{"compound": "gas-phase dissociation guan → (CH3)2CHNCNCH(CH3)2 + NMe2", "system": "parent molecule: the neutral radical of the N,N'-diisopropyl-2-dimethylamidoguanidinato ligand", "method": "PBE0-D3(BJ)//ωB97X-D3(BJ)", "remark": "not checked against measurements", "BDE(0 K) [eV]": 0.79}
{"compound": "gas-phase dissociation RuMe(CO) → RuMe + CO", "method": "ωB97M-V//ωB97X-D3(BJ)", "remark": "not checked against measurements", "BDE(0 K) [eV]": 1.84}
{"compound": "dissociation of TaH2F2 into TaHF2 and H in the gas phase", "method": "B2GP-PLYP-D3(BJ)//ωB97X-D3(BJ)", "remark": "not checked against measurements; a ground state's spin is unsure", "BDE(0 K) [eV]": 2.99}
{"compound": "gas-phase dissociation ScHEt2 → ScEt2 + H", "method": "PBE0-D3(BJ)//ωB97X-D3(BJ)", "remark": "not checked against measurements", "BDE(0 K) [eV]": 3.08}
{"compound": "dissociation of COBr2 into COBr and Br in the gas phase", "method": "CCSD(T)//ωB97X-D3(BJ)", "remark": "not checked against measurements", "BDE(0 K) [eV]": 2.31}
{"compound": "the gas-phase dissociation Ir(OAc) → Ir + OAc", "method": "B2GP-PLYP-D3(BJ)//ωB97X-D3(BJ)", "remark": "not checked against measurements; a ground state's spin is unsure", "BDE(0 K) [eV]": 3.06}
{"compound": "gas-phase dissociation ZrCp(NMe2)2 → Zr(NMe2)2 + Cp", "method": "ωB97M-V//ωB97X-D3(BJ)", "remark": "not checked against measurements; a ground state's spin is unsure; spin-contaminated", "BDE(0 K) [eV]": 4.50}
{"compound": "the gas-phase dissociation GeH2Cl2 → GeH2Cl + Cl", "method": "PBE0-D3(BJ)//ωB97X-D3(BJ)", "remark": "not checked against measurements", "BDE(0 K) [eV]": 4.04}